compound; symmetry; system; theory; remark; CBM effective mass [m_e]
Sn3ZrC4; P-43m; -; RPBE; -; 0.39
Al3PAs2; I-4m2; -; PBE+D3(BJ); doubtful; 0.33
NaNbO3; Amm2; -3% uniaxial strain along [010]; DFT (PBEsol); -; 0.48
Ti2ZrHfO8; Pm; -; SCAN; doubtful; 2.60
boron sulfide; R-3c; -; rev-vdW-DF2; -; 0.35
AlIn3N4; Pm; -; LAK; -; 0.14
KCsGe2Cl6; P4/mmm; at the lattice parameters of CsRbGe2Cl6; DFT (PBEsol); doubtful: the result may have an error that comes from the set-up or the analysis; 0.13
anti-CdCl2-type caesium oxide; -; under biaxial strain of -0.75% in the (0001) plane; DFT (PBEsol); -; 0.35
ScAlO3; Cm; -2.4% uniaxial strain along [100], other dimensions held; LAK; doubtful; 1.66
monoclinic aluminum niobate; -; +3.6% [001]/[010] shear strain; DFT (PBEsol); doubtful; 1.30
MgMnSe2; R3m; -; DFT (PBE); not the ground state; 2.93
HfZrS3Se; P3m1; -1% uniaxial strain along [0001]; PBE+D3(BJ); -; 0.50
Ca2SbH; P-6m2; at a pressure of 6 GPa; DFT (r2SCAN); -; 1.07
Cs4WTeO6; P3; +4.5% shear strain between [1-100] and [11-20]; DFT-LDA; doubtful; 3.42
Zn5CdS3Se3; Cm; -; GLLB-SC; -; 0.16
Ga3InP4; R3m; under biaxial strain of -3% in the (0001) plane; MS2; -; 0.37
HfLa2CaO6; P2_1/c; -; DFT (PBE); -; 1.93
BaMgC2O6; R-3m; +0.75% biaxial strain in the (10-10) plane; DFT (PBE); -; 0.96
Cd4Pb2SeS5; P3m1; -; DFT-LDA; doubtful; 0.20
aluminum oxide; R3m; ε_[0001] = +2.4%, uniaxial; DFT (PBEsol); -; 0.36
Mg2CdZn2O5; R3m; R3m order with 30% unlike pairs; PBEsol+D3; -; 0.22
Ca3BN2Br3; R32; under biaxial strain of +2% in the (0001) plane; DFT (r2SCAN); -; 0.40
yttrium niobate; P2_1/c; under biaxial strain of -1% in the (100) plane; DFT-LDA; doubtful; 0.62
AsNbO4; Pna2_1; ε_[001] = +1.6%, uniaxial; DFT (PBE); -; 2.64